First-principles data

crystal	case	theory	remark	lowest segregation energy, referenced to an interstitial site in bulk Au (negative values favour segregation) [eV]
O at the Σ5 (310)[001] symmetric tilt grain boundary in fcc Au	one solute atom per 0.54 nm²	RPBE	the same calculation in r2SCAN missed its lab check; may depend strongly on the coverage	-0.57